Simulation summary

Ge3 O9 Ta1 Tl1 [P-6c2] by hybrid DFT (HSE06) => calculated direct band gap 5.36 eV